DFT results

Formula & Symmetry & Case & Method & Remark & E_vac − EF [eV] \\
\hline
samarium gold silicide (SmAu2Si2) & I4/mmm & (100) face, d_slab = 6.4 Å & GGA-PBEsol & - & 4.22 \\
Sr2Rh & Fm-3m & (110) surface, 10.2 Å film & r²SCAN+D3(BJ) & - & 2.80 \\
LaRuNAs & P4/nmm & (100) surface, 4.0 Å film & GGA-PBEsol & - & 3.26 \\
Pd5SnSe2 & - & Ni substituting for Pd (10-fold site) in a sheet, 1 in 20 & GGA-PBEsol & - & 4.76 \\
Co-In compound CoIn2 & I4/mcm & (101) face, d_slab = 8.4 Å & TASK & - & 4.11 \\
Ca-Cu-Zn compound CaCu4Zn2 & I4/mmm & (101) face, d_slab = 7.8 Å & WC & - & 4.09 \\
Au-Ag-Ga compound Au2Ag7Ga2 & C2/m & (110) face, d_slab = 13.9 Å & HSE06 & - & 4.25 \\
HgGeSb2(110) & I-42d & d_slab = 6.7 Å & LDA & doubtful & 4.83 \\
Ti-Ru-Pt-Al compound TiRu2Pt2Al3 & P4mm & (110) face, d_slab = 10.9 Å & SOGGA & - & 4.70 \\
Pd-Cu compound Pd4Cu & I4/mmm & (110) face, d_slab = 7.7 Å & GGA-PBEsol & - & 5.19 \\
NiAsS & Pca21 & (010) surface, 11.2 Å film & HSE12s & doubtful: a label or description may not fit the structure that was computed & 5.26 \\
hafnium cobalt nickel silicide (Hf3Co2NiSi3) & P3m1 & (11-20) face, d_slab = 5.9 Å & BEEF-vdW & - & 4.30 \\
Mg-Y-Sc compound Mg3Y2Sc & P4/mmm & (110) face, d_slab = 7.8 Å & LDA & - & 3.07 \\
La-Au compound La5Au & P4/mmm & (110) face, d_slab = 10.5 Å & GGA-PBEsol & - & 2.94 \\
Pd2InAl & P4/mmm & (110) surface, 4.3 Å film & MVS & doubtful & 4.59 \\
manganese rhodium telluride (MnRhTe) & F-43m & (110) face, d_slab = 4.3 Å & HSE06 & doubtful & 4.33 \\